First-principles data

the Rh-Pd compound RhPd (R-3m, no. 166) (+1.5% equibiaxial strain in (0001)) was studied in DFT (PBEsol), where its a-axis length equals 2.753 angstrom, its lattice parameter c equals 26.20 angstrom, its mass per unit volume equals 12.13 g/cm3, its mean NN distance equals 2.666 angstrom, its shortest Pd nearest-neighbour distance equals 2.713 angstrom and its largest Pd–ligand distance in the first coordination shell equals 2.756 angstrom.
Within PBE+D3(BJ), WMo2ReSe8 (Pmm2) (+1% biaxial strain in the (010) plane) is found to have a DOS within ~0.4 eV of E_F of 0.235 states/eV per atom, a total energy per atom referenced to zero strain of 2.171 meV/atom and an average in-plane stress (σ_xx + σ_yy)/2 (tensile > 0) of 1.841 GPa.
Within r2SCAN meta-GGA, the cobalt nickel silicide CoNiSi2 (Pmn21, no. 31) (lattice fixed to that of PtNiSi2) is found to have a mean NN distance of 2.341 angstrom and an average distance from the Co site to its 10 nearest neighbors of 2.585 angstrom.
Within PBE+U, the lithium chromium iron oxide Li3Cr2FeO6 (C2/m, no. 12) is found to have a largest local spin magnetic moment μ_spin of 4.260 μB.
Within r2SCAN meta-GGA, the potassium chromium chloride KCrCl3 (Pm-3m, no. 221) is found to have a calculated band gap E_g of 0.00 eV.
Measurements on MgTe (phase not stated) find a zone-centre TO phonon of 235 cm⁻¹ (300 K, Raman spectroscopy). zinc blende magnesium telluride was studied in PBE+D3(BJ) (remark: without LO-TO splitting), where its maximum zone-center phonon frequency (no LO-TO splitting) equals 247 1/cm.
A 2D sheet of ordered Ga2Se1.5Te1.5 was studied in r2SCAN meta-GGA, where its formation energy from the elements equals -0.39 eV per atom.
Within MACE-MPA-0 (machine-learned potential), the barium calcium hafnium oxide BaCaHf2O6 (Amm2, no. 38) is found to have a lowest zone-center optical phonon frequency (negative if imaginary) of -85.17 1/cm.
Within HSEsol, cesium lithium chromate (F-43m, no. 216) is found to have a calculated minimum vertical band gap of 4.219 eV.
Mg3SeTe2 (P3m1, no. 156) (-0.5% equibiaxial strain in (0001)) was studied in DFT (PBEsol), where its lowest zone-center optical phonon frequency (negative if imaginary) equals 31.56 1/cm, its mean electronic dielectric constant ε_∞ equals 5.394 and its directionally averaged long-wavelength refractive index equals 2.322.
the yttrium zirconium oxide Y2ZrO5 (C2/c, no. 15) (+2.25% equibiaxial strain in (001)) was studied in DFT (PBEsol), where its total energy per atom referenced to zero strain equals 11.14 meV/atom and its average in-plane stress (σ_xx + σ_yy)/2 (tensile > 0) equals 5.698 GPa.
Within DFT-LDA, GePbC2 (P-6m2, no. 187) is found to have a conduction-band effective mass of 0.16 m0.